DFT results

PbO2 (Pnma), Ru substituting for Pb, 1 in 8
functional: r2SCAN+SOC
density of states N(E) averaged over approximately EF ± 0.4 eV: 0.174 states/eV per atom

Al4CuNi2 (I4/mmm, tetragonal)
functional: PBEsol
density of states N(E) averaged over approximately EF ± 0.4 eV: 0.413 states/eV per atom

Al3FeBa (Pm-3m, cubic)
functional: r2SCAN
density of states N(E) averaged over approximately EF ± 0.4 eV: 0.363 states/eV per atom

Al5Ag4 (C2/m, monoclinic)
functional: r2SCAN
density of states N(E) averaged over approximately EF ± 0.4 eV: 0.293 states/eV per atom

OsScGe (P-62m, hexagonal), neutral Os on the Ge site (Os_{Ge}) (next to 6 Os and 3 Sc), 27-atom cell
functional: HISS
density of states N(E) averaged over approximately EF ± 0.4 eV: 0.254 states/eV per atom

B2 RuTi (Pm-3m, cubic), Na-on-Ti substitution (Na_{Ti}), 6.25% Na
functional: rMS-RPBEl
density of states N(E) averaged over approximately EF ± 0.4 eV: 0.292 states/eV per atom

ordered Sn0.3Ge0.1Si0.6 (Cm, monoclinic)
functional: PBEsol
density of states N(E) averaged over approximately EF ± 0.4 eV: 0.092 states/eV per atom

TiPdAl (P63/mmc), neutral Ti-on-Pd antisite, 36-atom cell
functional: r2SCAN
density of states N(E) averaged over approximately EF ± 0.4 eV: 0.652 states/eV per atom

CdTa5S12 (P31m, trigonal), middle pair
functional: HISS
density of states N(E) averaged over approximately EF ± 0.4 eV: 0.243 states/eV per atom

In3AuNi2Y3 (P31m, trigonal), La-on-Y substitution (La_{Y}), 1 in 9
functional: optB88-vdW
density of states N(E) averaged over approximately EF ± 0.4 eV: 0.631 states/eV per atom

Rh2Sn (Pnma)
functional: optB86b-vdW
density of states N(E) averaged over approximately EF ± 0.4 eV: 0.741 states/eV per atom

BaLaTi2O6 (P4/mmm), neutral Ti vacancy, 30-atom cell
functional: r2SCAN
density of states N(E) averaged over approximately EF ± 0.4 eV: 0.430 states/eV per atom

NiV2TiSi2 (R-3m, rhombohedral)
functional: PBEsol
density of states N(E) averaged over approximately EF ± 0.4 eV: 1.075 states/eV per atom

In3CuNi (P3m1, trigonal), Zn-on-In substitution (Zn_{In}) (next to 3 Cu, 6 In and 2 Ni), 1 in 18
functional: PBEsol
density of states N(E) averaged over approximately EF ± 0.4 eV: 0.251 states/eV per atom

SnCuBa (P63/mmc, hexagonal), Ni-on-Cu substitution (Ni_{Cu}), 1 in 8
functional: r2SCAN+rVV10
density of states N(E) averaged over approximately EF ± 0.4 eV: 0.710 states/eV per atom

SnAuNi2 (I4/mmm, tetragonal)
functional: PBEsol
density of states N(E) averaged over approximately EF ± 0.4 eV: 0.566 states/eV per atom

In4AuIrSr2 (Amm2, orthorhombic), neutral In on the Au site (In_{Au}), 32-atom cell
functional: vdW-DF3-opt2
density of states N(E) averaged over approximately EF ± 0.4 eV: 0.472 states/eV per atom

Ga4Co2RuY (R-3m, rhombohedral)
functional: PBEsol
density of states N(E) averaged over approximately EF ± 0.4 eV: 0.606 states/eV per atom

La4CSe3 (P2/c)
functional: MS-PBEl
density of states N(E) averaged over approximately EF ± 0.4 eV: 0.380 states/eV per atom

Pt9NbSc2 (P4/mmm, tetragonal), Ni-on-Pt substitution (Ni_{Pt}) (site 2 of 4), 1 in 18
functional: r2SCAN+rVV10
density of states N(E) averaged over approximately EF ± 0.4 eV: 0.404 states/eV per atom

ordered Ti2Mo0.5W0.5Cr3 (I4/mmm, tetragonal)
functional: SCAN
remark: doubtful: a missing or small moment may come from starting with too little spin, or none
density of states N(E) averaged over approximately EF ± 0.4 eV: 1.337 states/eV per atom

InNbTaC (P-6m2, hexagonal), neutral Ta interstitial (Ta_{i}), 32-atom cell
functional: PBEsol
density of states N(E) averaged over approximately EF ± 0.4 eV: 0.418 states/eV per atom

Sn6IrCu2Rh3Ba3 (F222, orthorhombic)
functional: r2SCAN+SOC
density of states N(E) averaged over approximately EF ± 0.4 eV: 0.571 states/eV per atom

CuIrLa2Mg4 (Amm2, orthorhombic), neutral Ir on the Mg site (Ir_{Mg}) (next to 1 Cu, 2 Ir, 5 La and 4 Mg), 24-atom cell
functional: HSE06
density of states N(E) averaged over approximately EF ± 0.4 eV: 0.489 states/eV per atom